Simulation summary

We ran DFT-r2SCAN on RhZn₂Al intermetallic (Fm-3m, No. 225) and found that its ΔHf is -0.29 eV/atom.